{"formula": "arsenic substitutional impurity on the silicon site at the interface between Mo(110) and 4H-SiC(0001)", "case": "1.22×10¹⁴ cm⁻²", "xc": "HSE06 hybrid DFT", "remark": "a lone dopant may differ; an idealized interface; the same calculation in r2SCAN failed its lab check on Si and Ge", "energy relative to the main interface site (in place of Si, in the interior of 4H-SiC) [eV]": 2.31, "energy relative to the main interface site (in place of Si, in the third atomic layer of 4H-SiC) [eV]": 1.22, "energy relative to the main interface site (in place of Si, in the first atomic layer of 4H-SiC) [eV]": 0.00}